Relaxed structures from a DFT study of the ligand transfer F* + Ga(CH3)3 → CH3* + GaF(CH3)2, which hands CH3 to a top Al atom (originally bonded to 2 O and 2 F) on amorphous Al2O3 with 7.2 F per nm²

They can include metastable forms and reference structures, such as a clean host or a free molecule. Learned potentials proposed many of the starting structures, and made any amorphous part.

A slab (Al36C3F8GaH15O53), relaxed in r2SCAN+rVV10 with the first 52 atoms held:
116
Lattice="10.3634 0 0 -0.0736 10.699 0 0 0 27.5" pbc="T T F"
H 0.559 4.656 6
H 9.607 0.713 6.199
H 5.632 10.403 6.731
O 0.467 5.129 6.829
O 9.748 10.666 6.761
H 9.216 6.821 7.071
O 5.081 10.394 7.52
H 5.85 3.325 7.611
H 1.074 0.032 7.696
O 8.667 6.339 7.703
O 9.895 2.857 7.856
O 7.309 9.059 7.923
O 7.394 1.112 8.008
O 5.21 2.731 8.013
O 2.407 3.369 8.13
Al 9.449 4.684 8.081
Al 1.776 5.05 8.104
O 2.843 6.349 8.106
Al 8.641 10.293 8.097
O 1.708 0.529 8.281
Al 1.059 2.227 8.485
Al 5.694 1.061 8.626
O 7.882 4.029 8.639
O 9.609 8.793 8.656
Al 8.473 2.212 8.85
Al 5.698 9.097 8.78
Al 8.071 7.672 8.858
O 3.776 9.044 9.201
Al 3.864 3.176 9.336
O 0.419 4.942 9.326
O 9.387 0.712 9.424
Al 3.141 7.388 9.432
O 4.031 1.361 9.509
O 6.329 7.542 9.528
Al 2.936 10.63 9.5
O 5.972 10.427 9.972
Al 6.879 4.149 10.114
O 0.801 2.328 10.245
O 5.134 4.168 10.174
Al 10.305 8.272 10.16
O 1.593 7.613 10.329
O 9.011 7.104 10.36
O 7.605 2.534 10.503
O 2.728 4.054 10.619
Al 0.226 0.58 10.739
O 4.096 6.629 10.674
Al 0.954 4.024 10.781
O 1.936 10.629 10.955
O 7.274 5.504 11.122
Al 5.875 6.843 11.183
O 9.971 9.604 11.252
Al 4.009 4.947 11.604
Al 5.909 10.121 11.644
Al 8.89 5.888 11.677
O 10.033 4.489 11.906
Al 1.993 7.335 12.036
Al 8.099 1.86 12.083
O 9.801 1.29 12.243
O 6.339 8.455 12.197
O 2.371 5.736 12.423
O 6.947 0.591 12.542
O 5.285 5.871 12.577
O 4.433 10.585 12.553
O 0.327 7.494 12.701
Al 2.585 10.468 12.689
Al 10.045 9.175 12.932
O 2.836 8.536 13.043
O 8.025 3.172 13.248
O 3.728 3.946 13.192
O 2.293 1.532 13.271
O 8.69 5.891 13.495
O 0.953 10.197 13.539
Al 0.523 1.218 13.721
Al 9.619 4.143 13.753
Al 5.528 0.525 13.919
Al 7.027 8.535 13.893
O 8.772 8.548 13.915
Al 2.419 4.942 14.037
Al 3.622 2.434 14.1
O 5.481 2.262 14.165
Al 5.18 5.891 14.288
Al 10.125 6.825 14.314
O 0.666 5.244 14.384
O -0.006 2.653 14.587
Al 6.94 3.13 14.677
Al 2.852 7.907 14.707
F 9.396 0.279 14.786
O 3.502 6.261 14.805
O 6.472 7.11 14.75
O 6.529 10.056 14.766
F 3.966 0.686 14.895
O 6.222 4.708 15.071
Al 7.703 5.792 15.085
F 1.152 7.742 15.173
F 2.71 3.475 15.265
O 8.616 4.278 15.44
Al 7.916 0.138 15.711
F 3.708 8.915 15.71
O 7.731 1.899 15.786
F 9.052 6.77 15.791
Al 9.313 2.782 16.043
H 1.169 10.343 16.061
H 1.894 1.254 16.496
C 1.639 0.26 16.873
F 8.185 9.984 17.068
H 5.056 1.06 17.198
F 9.939 2.625 17.546
H 0.84 0.373 17.608
Ga 3.123 10.033 17.664
H 5.676 10.239 17.823
C 4.92 0.246 17.914
H 1.942 7.77 18.069
H 3.665 7.652 18.484
C 2.784 8.297 18.526
H 4.985 0.681 18.915
H 2.534 8.434 19.581

A slab (Al36C3F8GaH15O53), relaxed in r2SCAN+rVV10 with the first 52 atoms held:
116
Lattice="10.3634 0 0 -0.0736 10.699 0 0 0 27.5" pbc="T T F"
H 0.559 4.656 6
H 9.607 0.713 6.199
H 5.632 10.403 6.731
O 0.467 5.129 6.829
O 9.748 10.666 6.761
H 9.216 6.821 7.071
O 5.081 10.394 7.52
H 5.85 3.325 7.611
H 1.074 0.032 7.696
O 8.667 6.339 7.703
O 9.895 2.857 7.856
O 7.309 9.059 7.923
O 7.394 1.112 8.008
O 5.21 2.731 8.013
O 2.407 3.369 8.13
Al 9.449 4.684 8.081
Al 1.776 5.05 8.104
O 2.843 6.349 8.106
Al 8.641 10.293 8.097
O 1.708 0.529 8.281
Al 1.059 2.227 8.485
Al 5.694 1.061 8.626
O 7.882 4.029 8.639
O 9.609 8.793 8.656
Al 8.473 2.212 8.85
Al 5.698 9.097 8.78
Al 8.071 7.672 8.858
O 3.776 9.044 9.201
Al 3.864 3.176 9.336
O 0.419 4.942 9.326
O 9.387 0.712 9.424
Al 3.141 7.388 9.432
O 4.031 1.361 9.509
O 6.329 7.542 9.528
Al 2.936 10.63 9.5
O 5.972 10.427 9.972
Al 6.879 4.149 10.114
O 0.801 2.328 10.245
O 5.134 4.168 10.174
Al 10.305 8.272 10.16
O 1.593 7.613 10.329
O 9.011 7.104 10.36
O 7.605 2.534 10.503
O 2.728 4.054 10.619
Al 0.226 0.58 10.739
O 4.096 6.629 10.674
Al 0.954 4.024 10.781
O 1.936 10.629 10.955
O 7.274 5.504 11.122
Al 5.875 6.843 11.183
O 9.971 9.604 11.252
Al 4.009 4.947 11.604
Al 5.923 10.096 11.646
Al 8.883 5.89 11.699
O 10.034 4.489 11.909
Al 1.969 7.349 12.042
Al 8.09 1.842 12.066
O 9.806 1.292 12.226
O 6.351 8.441 12.216
O 2.361 5.759 12.421
O 6.98 0.549 12.538
O 5.286 5.882 12.581
O 4.45 10.554 12.57
O 0.306 7.516 12.726
Al 2.61 10.44 12.683
Al 10.042 9.203 12.949
O 2.79 8.565 13.045
O 2.379 1.536 13.182
O 8.03 3.162 13.206
O 3.706 3.963 13.158
O 8.708 5.902 13.523
Al 0.651 1.313 13.568
O 0.911 10.271 13.594
Al 9.605 4.124 13.765
Al 5.548 0.543 13.907
Al 7.039 8.568 13.93
O 5.482 2.295 13.966
Al 2.449 4.956 14.029
O 8.762 8.722 13.969
Al 3.666 2.458 14.056
Al 5.224 5.951 14.294
Al 10.183 6.765 14.324
O 0.691 5.188 14.373
O 10.34 2.565 14.542
Al 6.892 3.161 14.589
Al 2.877 7.93 14.724
O 3.528 6.28 14.788
O 6.531 7.12 14.787
O 6.493 10.072 14.808
F 4.012 0.798 14.939
O 6.213 4.716 15.046
F 2.728 3.455 15.234
Al 7.73 5.749 15.207
F 1.177 7.711 15.169
O 8.633 4.175 15.389
O 7.482 1.915 15.747
F 3.706 8.961 15.687
F 9.378 0.456 15.792
F 9.129 6.764 15.781
Al 9.202 2.521 15.933
Al 7.651 0.164 16.003
H 0.766 5.187 16.959
H 7.667 6.045 17.405
F 9.709 2.676 17.519
F 7.376 10.171 17.473
H 7.064 4.35 17.578
C 0.647 5.447 18.014
C 7.609 5.16 18.065
H 0.572 6.536 18.081
H 1.546 5.132 18.546
Ga 9.404 4.585 18.748
H 6.978 5.497 18.892
C 9.382 3.62 20.446
H 8.541 2.927 20.5
H 10.305 3.055 20.588
H 9.288 4.319 21.281

A slab (Al36C3F8GaH15O53), relaxed in r2SCAN+rVV10 with the first 52 atoms held:
116
Lattice="10.3634 0 0 -0.0736 10.699 0 0 0 27.5" pbc="T T F"
H 0.559 4.656 6
H 9.607 0.713 6.199
H 5.632 10.403 6.731
O 0.467 5.129 6.829
O 9.748 10.666 6.761
H 9.216 6.821 7.071
O 5.081 10.394 7.52
H 5.85 3.325 7.611
H 1.074 0.032 7.696
O 8.667 6.339 7.703
O 9.895 2.857 7.856
O 7.309 9.059 7.923
O 7.394 1.112 8.008
O 5.21 2.731 8.013
O 2.407 3.369 8.13
Al 9.449 4.684 8.081
Al 1.776 5.05 8.104
O 2.843 6.349 8.106
Al 8.641 10.293 8.097
O 1.708 0.529 8.281
Al 1.059 2.227 8.485
Al 5.694 1.061 8.626
O 7.882 4.029 8.639
O 9.609 8.793 8.656
Al 8.473 2.212 8.85
Al 5.698 9.097 8.78
Al 8.071 7.672 8.858
O 3.776 9.044 9.201
Al 3.864 3.176 9.336
O 0.419 4.942 9.326
O 9.387 0.712 9.424
Al 3.141 7.388 9.432
O 4.031 1.361 9.509
O 6.329 7.542 9.528
Al 2.936 10.63 9.5
O 5.972 10.427 9.972
Al 6.879 4.149 10.114
O 0.801 2.328 10.245
O 5.134 4.168 10.174
Al 10.305 8.272 10.16
O 1.593 7.613 10.329
O 9.011 7.104 10.36
O 7.605 2.534 10.503
O 2.728 4.054 10.619
Al 0.226 0.58 10.739
O 4.096 6.629 10.674
Al 0.954 4.024 10.781
O 1.936 10.629 10.955
O 7.274 5.504 11.122
Al 5.875 6.843 11.183
O 9.971 9.604 11.252
Al 4.009 4.947 11.604
Al 5.905 10.125 11.647
Al 8.891 5.892 11.679
O 10.032 4.491 11.904
Al 1.989 7.334 12.038
Al 8.1 1.857 12.082
O 9.804 1.291 12.245
O 6.333 8.457 12.195
O 2.365 5.733 12.416
O 6.951 0.588 12.543
O 5.286 5.87 12.579
O 4.43 10.584 12.566
O 0.318 7.49 12.701
Al 2.581 10.453 12.691
Al 10.04 9.171 12.931
O 2.83 8.535 13.037
O 8.032 3.175 13.248
O 3.721 3.94 13.183
O 2.3 1.517 13.278
O 8.697 5.893 13.498
O 0.947 10.19 13.538
Al 0.531 1.209 13.721
Al 9.625 4.148 13.744
Al 5.514 0.524 13.932
Al 7.019 8.541 13.891
O 8.76 8.57 13.916
Al 2.425 4.943 14.03
O 5.482 2.269 14.128
Al 3.623 2.433 14.1
Al 5.182 5.902 14.291
Al 10.146 6.818 14.321
O 0.671 5.236 14.384
O -0.005 2.653 14.579
Al 6.924 3.135 14.654
O 6.479 7.112 14.749
Al 2.877 7.922 14.715
F 9.405 0.295 14.805
O 3.5 6.254 14.795
O 6.526 10.061 14.77
F 3.989 0.723 14.942
O 6.227 4.712 15.068
Al 7.709 5.798 15.083
F 1.167 7.734 15.169
F 2.701 3.473 15.255
O 8.628 4.287 15.448
Al 7.914 0.142 15.695
F 3.792 8.877 15.685
O 7.713 1.906 15.776
F 9.062 6.778 15.788
H 1.6 1.01 16.011
Al 9.294 2.774 16.006
H 0.553 10.385 16.729
C 1.482 0.346 16.878
H 2.312 10.433 16.904
F 8.155 10.061 17.102
F 9.93 2.577 17.525
H 2.467 3.619 17.775
Ga 1.301 1.451 18.512
C 2.486 3.01 18.681
H 3.519 2.682 18.832
H 2.217 3.64 19.529
H 9.825 0.105 19.678
C 0.269 0.754 20.02
H 10.204 1.566 20.611
H 0.91 0.17 20.686

A slab (Al36C3F8GaH15O53), relaxed in r2SCAN+rVV10 with the first 52 atoms held:
116
Lattice="10.3634 0 0 -0.0736 10.699 0 0 0 27.5" pbc="T T F"
H 0.559 4.656 6
H 9.607 0.713 6.199
H 5.632 10.403 6.731
O 0.467 5.129 6.829
O 9.748 10.666 6.761
H 9.216 6.821 7.071
O 5.081 10.394 7.52
H 5.85 3.325 7.611
H 1.074 0.032 7.696
O 8.667 6.339 7.703
O 9.895 2.857 7.856
O 7.309 9.059 7.923
O 7.394 1.112 8.008
O 5.21 2.731 8.013
O 2.407 3.369 8.13
Al 9.449 4.684 8.081
Al 1.776 5.05 8.104
O 2.843 6.349 8.106
Al 8.641 10.293 8.097
O 1.708 0.529 8.281
Al 1.059 2.227 8.485
Al 5.694 1.061 8.626
O 7.882 4.029 8.639
O 9.609 8.793 8.656
Al 8.473 2.212 8.85
Al 5.698 9.097 8.78
Al 8.071 7.672 8.858
O 3.776 9.044 9.201
Al 3.864 3.176 9.336
O 0.419 4.942 9.326
O 9.387 0.712 9.424
Al 3.141 7.388 9.432
O 4.031 1.361 9.509
O 6.329 7.542 9.528
Al 2.936 10.63 9.5
O 5.972 10.427 9.972
Al 6.879 4.149 10.114
O 0.801 2.328 10.245
O 5.134 4.168 10.174
Al 10.305 8.272 10.16
O 1.593 7.613 10.329
O 9.011 7.104 10.36
O 7.605 2.534 10.503
O 2.728 4.054 10.619
Al 0.226 0.58 10.739
O 4.096 6.629 10.674
Al 0.954 4.024 10.781
O 1.936 10.629 10.955
O 7.274 5.504 11.122
Al 5.875 6.843 11.183
O 9.971 9.604 11.252
Al 4.009 4.947 11.604
Al 5.941 10.075 11.622
Al 8.886 5.887 11.67
O 10.005 4.469 11.902
Al 8.088 1.838 12.077
Al 1.975 7.33 12.058
O 9.811 1.307 12.234
O 6.369 8.413 12.184
O 2.328 5.697 12.391
O 6.956 0.549 12.537
O 5.282 5.851 12.546
O 4.437 10.521 12.459
O 0.29 7.487 12.669
Al 2.616 10.456 12.718
Al 10.036 9.174 12.928
O 2.801 8.516 13.132
O 7.934 3.134 13.251
O 3.813 4.086 13.437
O 2.386 1.495 13.487
O 8.587 5.871 13.47
O 0.948 10.212 13.51
Al 0.524 1.229 13.718
Al 9.547 4.161 13.756
Al 5.507 0.369 13.879
Al 7.006 8.408 13.901
O 8.78 8.479 13.928
Al 2.278 5.041 14.056
O 5.337 2.064 14.215
Al 5.01 5.685 14.234
Al 9.964 6.885 14.299
Al 3.546 2.571 14.392
O 0.529 5.334 14.353
O 10.295 2.654 14.556
Al 6.807 2.99 14.637
F 9.405 0.265 14.73
O 6.356 6.998 14.726
O 6.575 9.951 14.732
O 3.399 6.291 14.813
Al 2.747 7.92 14.818
F 4.009 10.53 14.883
O 6.13 4.576 15.058
Al 7.58 5.703 15.058
F 2.305 3.695 15.211
F 1 7.789 15.168
O 8.569 4.259 15.444
Al 7.945 0.035 15.718
O 7.669 1.818 15.74
F 8.887 6.743 15.79
Al 9.22 2.741 15.989
H 1.05 10.378 16.006
F 3.654 1.989 16.08
F 3.323 8.617 16.224
Ga 3.474 0.142 16.823
C 1.556 0.048 16.936
H 9.191 9.086 17.101
H 1.137 1.024 17.177
C 8.402 9.808 17.327
F 9.857 2.481 17.482
H 5.818 0.732 17.579
H 1.188 10.046 17.719
H 7.593 9.261 17.811
H 5.404 9.703 17.841
C 5.066 0.009 17.9
H 8.811 10.507 18.062
H 4.832 0.222 18.944

A slab (Al36C3F8GaH15O53), relaxed in r2SCAN+rVV10 with the first 52 atoms held:
116
Lattice="10.3634 0 0 -0.0736 10.699 0 0 0 27.5" pbc="T T F"
H 0.559 4.656 6
H 9.607 0.713 6.199
H 5.632 10.403 6.731
O 0.467 5.129 6.829
O 9.748 10.666 6.761
H 9.216 6.821 7.071
O 5.081 10.394 7.52
H 5.85 3.325 7.611
H 1.074 0.032 7.696
O 8.667 6.339 7.703
O 9.895 2.857 7.856
O 7.309 9.059 7.923
O 7.394 1.112 8.008
O 5.21 2.731 8.013
O 2.407 3.369 8.13
Al 9.449 4.684 8.081
Al 1.776 5.05 8.104
O 2.843 6.349 8.106
Al 8.641 10.293 8.097
O 1.708 0.529 8.281
Al 1.059 2.227 8.485
Al 5.694 1.061 8.626
O 7.882 4.029 8.639
O 9.609 8.793 8.656
Al 8.473 2.212 8.85
Al 5.698 9.097 8.78
Al 8.071 7.672 8.858
O 3.776 9.044 9.201
Al 3.864 3.176 9.336
O 0.419 4.942 9.326
O 9.387 0.712 9.424
Al 3.141 7.388 9.432
O 4.031 1.361 9.509
O 6.329 7.542 9.528
Al 2.936 10.63 9.5
O 5.972 10.427 9.972
Al 6.879 4.149 10.114
O 0.801 2.328 10.245
O 5.134 4.168 10.174
Al 10.305 8.272 10.16
O 1.593 7.613 10.329
O 9.011 7.104 10.36
O 7.605 2.534 10.503
O 2.728 4.054 10.619
Al 0.226 0.58 10.739
O 4.096 6.629 10.674
Al 0.954 4.024 10.781
O 1.936 10.629 10.955
O 7.274 5.504 11.122
Al 5.875 6.843 11.183
O 9.971 9.604 11.252
Al 4.009 4.947 11.604
Al 5.934 10.049 11.631
Al 8.879 5.914 11.682
O 10.015 4.522 11.883
Al 1.956 7.319 12.032
Al 8.135 1.867 12.073
O 6.395 8.424 12.227
O 9.815 1.252 12.261
O 2.359 5.717 12.402
O 6.99 0.561 12.495
O 5.285 5.859 12.568
O 4.484 10.553 12.608
O 0.29 7.501 12.672
Al 2.624 10.437 12.681
Al 10.054 9.191 12.922
O 2.828 8.539 12.968
O 7.918 3.129 13.246
O 2.463 1.449 13.416
O 3.757 4.01 13.358
O 8.647 5.897 13.5
O 0.972 10.2 13.492
Al 0.636 1.24 13.716
Al 9.637 4.255 13.731
Al 5.724 0.522 13.792
Al 7.053 8.511 13.99
O 8.823 8.558 13.974
Al 2.365 5.075 14.073
O 0.152 2.836 14.282
Al 5.147 5.839 14.281
Al 10.04 6.946 14.341
O 5.346 2.079 14.43
Al 3.534 2.547 14.379
O 0.619 5.414 14.389
Al 6.934 3.05 14.748
Al 2.836 8.036 14.676
O 3.498 6.396 14.792
O 6.481 7.038 14.769
O 6.43 10.003 14.794
O 6.185 4.634 15.094
Al 7.694 5.68 15.102
F 10.104 0.756 15.241
F 1.128 7.864 15.152
F 2.536 3.814 15.354
O 8.627 4.118 15.405
F 3.567 9.249 15.527
O 7.757 1.752 15.725
Al 9.448 2.442 15.712
F 8.99 6.699 15.83
F 3.185 1.6 15.899
Al 7.155 0.134 16.337
F 8.354 9.863 16.805
H 0.808 10.266 16.978
F 0.085 2.511 17.11
H 5.152 1.314 17.416
C 5.736 0.418 17.639
Ga 2.06 1.717 17.56
H 2.395 9.963 17.72
H 4.964 10.277 17.669
C 1.492 10.57 17.769
H 2.259 4.188 17.949
H 3.799 3.38 18.304
C 2.716 3.316 18.414
H 6.15 0.54 18.645
H 0.998 10.417 18.729
H 2.472 3.309 19.477
